Calculated properties

r2SCAN+U run on F4 Mn1 Tl2 [#139] finished: average Bader charge of Tl = 0.86 e, average Bader charge of Mn = 1.64 e, average Bader charge of F = -0.84 e
r2SCAN run on Ga3 Y2 Zn1 [#25] finished: average Bader charge of Y = 1.61 e, average Bader charge of Zn = -0.65 e, average Bader charge of Ga = -0.86 e
r2SCAN run on Mg2 Mn1 N4 V1 [#31] finished: average Bader charge of Mg = 1.71 e, average Bader charge of Mn = 1.50 e, average Bader charge of V = 1.96 e, average Bader charge of N = -1.72 e
r2SCAN run on Co2 Mg1 Ta1 [#123] finished: average Bader charge of Mg = 1.56 e, average Bader charge of Ta = 0.96 e, average Bader charge of Co = -1.26 e
r2SCAN run on C1 Si1 V2 [#194] finished: average Bader charge of V = 1.24 e, average Bader charge of Si = -0.77 e, average Bader charge of C = -1.71 e
r2SCAN+rVV10 run on Ba1 Sb2 Zn2 [#62] finished: average Bader charge of Ba = 1.34 e, average Bader charge of Zn = 0.26 e, average Bader charge of Sb = -0.93 e
r2SCAN run on In5 Mn2 Nb4 [#10] finished: average Bader charge of Nb = 0.66 e, average Bader charge of Mn = -0.59 e, average Bader charge of In = -0.29 e
r2SCAN run on Li1 Se4 Ti1 V1 [#8] finished: average Bader charge of Li = 0.90 e, average Bader charge of Ti = 1.73 e, average Bader charge of V = 1.40 e, average Bader charge of Se = -1.01 e